DFT results

TiTa2Nb5C4 in P3m1, #156, tungsten-for-titanium substitution, 1-in-4 replacement / r2SCAN+rVV10 (remark: doubtful: it includes the strain energy of another functional's geometry) / substitution energy 0.36 eV
Pt9Pd2Sb in P4/mmm, Au substituting for Pd, 1 in 8 / PET-MAD-S 1.6 (machine-learned potential) / substitution energy 0.26 eV